Calculated properties

Task: estimate the PBEsol at r²SCAN's lattice result for B on C's site next to N on C's site in C (Fd-3m) (charge -1, Cs symmetry).
Answer: interatomic distance d_N–C from the defect N, averaged over 2 adjacent C atoms 1.452 Å and B–N bond length at the defect 1.519 Å